* Ca at the Cu/β-Si$_3$N$_4$ coincidence phase boundary, (111) plane of Cu against (0001) plane of β-Si$_3$N$_4$, substituting on the most open Cu site, one solute atom per 0.50 nm², matched at 9:1 surface cells, rotated by 0°, Si3N4 strained by -0.3% and -0.3%: DFT-r2SCAN (remark: not checked against measurements; an idealized interface, with no sites tried inside the Si3N4; the solute relaxes over 1 Å off that site) segregation energy from a substitutional site in bulk Cu (negative if bound) -2.10 eV
* Se at the coincidence interface of Cu(111) with bcc Ta(110), substituting on the most compressed Cu site, one solute atom per 0.78 nm², matched at 14:10 surface cells, rotated by 10.2°, Ta strained by 3.1% and -2.7%: DFT-r2SCAN (remark: not checked against measurements; an idealized interface, with no sites tried inside the Ta) segregation energy from a substitutional site in bulk Cu (negative if bound) 0.01 eV
* Hf at the metal/ceramic-type coincidence boundary joining Cu(111) to the Si-terminated (111) face of 3C-SiC, one solute atom per 0.72 nm², matched at 13:9 surface cells, rotated by 13.9°, SiC strained by -1.4% and -1.4%: DFT-PBEsol (remark: not checked against measurements; an idealized interface, with no sites tried inside the SiC) segregation energy from a substitutional site in bulk Cu (negative if bound) (most stable site) -0.88 eV
* Mo at the Σ3 (112)[1-10] symmetric tilt grain boundary in fcc Cu, substituting for Cu on the boundary plane, one solute atom per 0.63 nm²: DFT-r2SCAN (remark: this method missed its lab check) segregation energy from a substitutional site in bulk Cu (negative if bound) 0.03 eV
* Fe segregant at the Ta-terminated Cu(111)/WC-type TaN(0001) coincidence interface, substituting for Cu 1.1 Å from the interface plane, one solute atom per 0.66 nm², matched at 4:3 surface cells, rotated by 30°, TaN strained by -0.6% and -0.6%: DFT-r2SCAN (remark: not checked against measurements; an idealized interface, with no sites tried inside the TaN) segregation energy from a substitutional site in bulk Cu (negative if bound) -0.28 eV
* Sn at the coincidence interface of Cu(111) with Mo(110), one solute atom per 1.11 nm², matched at 10:8 surface cells, rotated by 5.3°, Mo strained by 0.3% and -1.7%: RPBE (remark: not checked against measurements; an idealized interface, with no sites tried inside the Mo) segregation energy from a substitutional site in bulk Cu (negative if bound) (most stable site) -0.47 eV
* interfacial Ti in a coherent heterostructure of Cu(111) and two h-BN layers, one solute atom per 0.66 nm², matched at 1:1 surface cells, rotated by 0°, BN strained by 0.7% and 0.7%: r2SCAN+rVV10 (remark: not checked against measurements; an idealized interface, with no sites tried inside the BN) segregation energy from a substitutional site in bulk Cu (negative if bound) (most stable site) -0.04 eV
* yttrium at the coincidence-lattice interface of copper (111) with the aluminum-terminated (0001) face of α-phase Al$_2$O$_3$, substituting on the most compressed Cu site, one solute atom per 0.72 nm², matched at 13:4 surface cells, rotated by 13.9°, Al2O3 strained by -4.2% and -4.2%: DFT-r2SCAN (remark: not checked against measurements; an idealized interface, with no sites tried inside the Al2O3; the cell's two interfaces act on each other across the thin layer; a lower, rearranged form isn't counted) segregation energy from a substitutional site in bulk Cu (negative if bound) -2.83 eV
* palladium at the coincidence-lattice interface between Cu(111) and the Al-terminated (0001) face of wurtzite-structure AlN, one solute atom per 0.72 nm², matched at 13:9 surface cells, rotated by 13.9°, AlN strained by -2.2% and -2.2%: DFT-PBEsol (remark: not checked against measurements; an idealized interface, with no sites tried inside the AlN) segregation energy from a substitutional site in bulk Cu (negative if bound) (most stable site) -0.39 eV
* Se at the Cu(111)/Ru(0001) coincidence interface, one solute atom per 0.72 nm², matched at 13:12 surface cells, rotated by 16.1°, Ru strained by -2.7% and -2.7%: RPBE (remark: not checked against measurements; an idealized interface, with no sites tried inside the Ru) segregation energy from a substitutional site in bulk Cu (negative if bound) (most stable site) -0.42 eV